DFT results

1. Ba3HfSn2O9 [P4/mmm]: MACE-MPA-0 (machine-learned potential) average volume per atom 14.7 A^3/atom
2. Ir6 Li1 P4 [#187]: DFT-r2SCAN average volume per atom 14.0 A^3/atom